Calculations on monoclinic CsF5LaNa [C2/c, monoclinic] with r2SCAN with spin–orbit coupling yield a valence-band spin splitting of 0.00 meV, a valence-band spin-splitting coefficient α of 0.00 eV Å, a spin splitting Δ_CB of 0.00 meV and a conduction-band spin-splitting coefficient α of 0.00 eV Å.
With r2SCAN with spin–orbit coupling, we obtain for monoclinic calcium gallogermanate [C2, monoclinic] a valence-band spin splitting of 5 meV and a spin splitting Δ_CB of 0.00 meV.
Calculations on monoclinic Ba2Hf3O8 [C2/m, monoclinic] with r2SCAN with spin–orbit coupling yield a valence-band spin splitting of 0.00 meV, a valence-band spin-splitting coefficient α of 0.00 eV Å, a spin splitting Δ_CB of 0.00 meV and a conduction-band spin-splitting coefficient α of 0.00 eV Å.
With r2SCAN with spin–orbit coupling, we obtain for zero-dimensional perovskite tetracesium lead hexabromide [R-3c, rhombohedral] a valence-band spin splitting of 0.00 meV, a valence-band spin-splitting coefficient α of 0.00 eV Å, a spin splitting Δ_CB of 0.00 meV and a conduction-band spin-splitting coefficient α of 0.00 eV Å.
With r2SCAN with spin–orbit coupling, we obtain for tetragonal LaLi2O4Tl [I-42m, tetragonal] a valence-band spin splitting of 11 meV, a valence-band spin-splitting coefficient α of 0.16 eV Å and a spin splitting Δ_CB of 0.00 meV.
Calculations on triclinic H6ILiSi [P1, triclinic] with r2SCAN with spin–orbit coupling yield a valence-band spin splitting of 4 meV, a valence-band spin-splitting coefficient α of 0.10 eV Å and a spin splitting Δ_CB of 0.00 meV.
Calculations on rhombohedral Ba2CsIO6 [R-3, rhombohedral] with r2SCAN with spin–orbit coupling yield a valence-band spin splitting of 0.00 meV, a valence-band spin-splitting coefficient α of 0.00 eV Å, a spin splitting Δ_CB of 0.00 meV and a conduction-band spin-splitting coefficient α of 0.00 eV Å.
With r2SCAN with spin–orbit coupling, we obtain for chalcopyrite BCuS2 a valence-band spin splitting of 0.00 meV and a spin splitting Δ_CB of 0.00 meV.